- 2H-WS$_2$ in P6$_3$/mmc, complex formed by chlorine incorporated on the sulfur sublattice and a missing sulfur atom, 2H polytype, at the measured lattice, charge +1, atom: W with 4 S at 2.39 Å and 1 Cl at 2.43 Å, 2.4 Å from the defect: r2SCAN ΔSCF (remark: such values missed their lab check, which had only other elements) W 4f core-electron binding energy shift (ΔCEBE) relative to the pristine lattice 0.61 eV, W 4f BE shift due to initial-state effects, relative to the perfect lattice 0.72 eV, final-state relaxation contribution to the W 4f BE shift from the perfect-lattice value -0.11 eV
- 2H-WSe2 in P63/mmc, N on Se's site next to a vacancy of Se, 2H polytype, at the measured lattice, charge -1, atom: W with 1 N at 1.99 Å and 4 Se at 2.52 to 2.54 Å, 2.0 Å from the defect: PBEsol ΔSCF on r2SCAN geometries (remark: such values missed their lab check, which had only other elements; the ground state's spin is unsure) W 4f core-electron binding energy shift (ΔCEBE) relative to the pristine lattice -0.29 eV